Compound, Symmetry, Theory, Result, experiment
La3AuIn2, "P-3m1, No. 164", DFT (r2SCAN), crystallographic density D_x 7.86 g/cm3; decomposition energy ΔE_d (compound minus competing phases) 84 meV/atom; atomization energy per atom 3.99 eV per atom; electronic DOS g(E_F) 0.90 per eV per atom, -
ScTaO4, "I41/a, No. 88", DFT (r2SCAN), crystallographic density D_x 7.38 g/cm3; decomposition energy ΔE_d (compound minus competing phases) 63 meV/atom; atomization energy per atom 7.28 eV per atom, -
Cs8Po, "I4/m, No. 87", DFT (r2SCAN), crystallographic density D_x 2.31 g/cm3; decomposition energy ΔE_d (compound minus competing phases) 32 meV/atom; atomization energy per atom 1.19 eV per atom; electronic DOS g(E_F) 0.76 per eV per atom, -
MgAl3(NO2)F12, "R-3m, No. 166", r2SCAN+rVV10, crystallographic density D_x 2.63 g/cm3; decomposition energy ΔE_d (compound minus competing phases) 17 meV/atom; atomization energy per atom 4.97 eV per atom, -
CuCo3O7, "P-1, No. 2", DFT (r2SCAN), crystallographic density D_x 6.05 g/cm3; decomposition energy ΔE_d (compound minus competing phases) 55 meV/atom; atomization energy per atom 4.46 eV per atom; electronic DOS g(E_F) 0.27 per eV per atom, -
TiCuIn, "F-43m, No. 216", DFT (r2SCAN), crystallographic density D_x 6.94 g/cm3; atomization energy per atom 3.78 eV per atom, -
BaSrPH, "P21/c, No. 14", r2SCAN+rVV10, crystallographic density D_x 4.08 g/cm3; decomposition energy ΔE_d (compound minus competing phases) 4 meV/atom; atomization energy per atom 3.58 eV per atom, -
TlInF6, "R-3, No. 148", DFT (r2SCAN), crystallographic density D_x 5.93 g/cm3; decomposition energy ΔE_d (compound minus competing phases) 21 meV/atom; atomization energy per atom 3.60 eV per atom, -
NaCl-type SnSe, -, HSEsol, crystallographic density D_x 6.27 g/cm3; decomposition energy ΔE_d (compound minus competing phases) 38 meV/atom, SnSe (Pnma): density = 6.179 g/cm³
Sr3LaO4, P4/nmm, DFT (r2SCAN), crystallographic density D_x 5.64 g/cm3; decomposition energy ΔE_d (compound minus competing phases) 18 meV/atom; electronic DOS g(E_F) 0.10 per eV per atom, -
Sr7LaTa6V2O24, "R3, No. 146", DFT (r2SCAN), crystallographic density D_x 7.48 g/cm3; decomposition energy ΔE_d (compound minus competing phases) 40 meV/atom; atomization energy per atom 6.74 eV per atom; electronic DOS g(E_F) 0.11 per eV per atom, -
Na5Ca2N, "R-3m, No. 166", DFT (r2SCAN), crystallographic density D_x 1.38 g/cm3; decomposition energy ΔE_d (compound minus competing phases) 6 meV/atom; atomization energy per atom 2.12 eV per atom; electronic DOS g(E_F) 0.37 per eV per atom, -
Sc5Zr4TiCo5Ni5As10, R3m, DFT (r2SCAN), crystallographic density D_x 6.81 g/cm3; decomposition energy ΔE_d (compound minus competing phases) 40 meV/atom; atomization energy per atom 5.07 eV per atom, -
ScIn3S6, R3, DFT (r2SCAN), crystallographic density D_x 4.38 g/cm3; decomposition energy ΔE_d (compound minus competing phases) 38 meV/atom; atomization energy per atom 3.98 eV per atom, -
NiPdSi2, "Pmc21, No. 26", DFT (r2SCAN), crystallographic density D_x 6.90 g/cm3; decomposition energy ΔE_d (compound minus competing phases) 29 meV/atom; atomization energy per atom 5.00 eV per atom; electronic DOS g(E_F) 0.25 per eV per atom, -
MgAs2Te4, "R-3m, No. 166", vdW-DF-cx, crystallographic density D_x 5.96 g/cm3; decomposition energy ΔE_d (compound minus competing phases) 30 meV/atom, -